Formula	Space group	System	Method	Result
(010)-oriented ordered CdTe0.75Se0.25 surface	Pmm2	-	band alignment in G0W0 (on r2SCAN's bands)	G0W0 ionization potential 6.30 eV; electron affinity χ of the lowest-energy surface from G_0W_0 4.71 eV
(110)-oriented GaCuRh2 surface	Fm-3m	-	PET-MAD, on a structure that it relaxed and DFT didn't	E_ads(C) (MLIP relaxation and energy) 1.30 eV; MLIP adsorption energy of CH3 (MLIP-relaxed structure) 0.27 eV; adsorption energy difference E_ads(C) − E_ads(CH3) from MLIP relaxations 1.03 eV
(101)-oriented RhNiP surface	P4/nmm	non-spin-polarized	r2SCAN+rVV10	work function φ 4.8 eV
NdNiSn2	Cmmm	-	DFT-r2SCAN	ΔHf -0.6 eV/atom
CaC2-type BaO2	-	non-spin-polarized	r2SCAN+rVV10	computed energy band gap 2.6 eV
Be2AuIr	Fm-3m	-	DFT-PBE	density ρ 14.36 g/cc; energy above the convex hull of competing phases 51 meV atom⁻¹; cohesive energy per atom 4.78 eV/atom; DOS at EF 0.31 per eV per atom
SiO2: α-quartz with 1 B and 2 N added, and 1 O and 1 Si removed, structure 6e5a2a	-	-	PBEsol	total energy change from the initial state -1.68 eV
BiPO4	Pbcn	-	DD-r2SCANH with spin-orbit coupling	smallest vertical gap relative to the band gap Eg, both from DD-r2SCANH 0.00 eV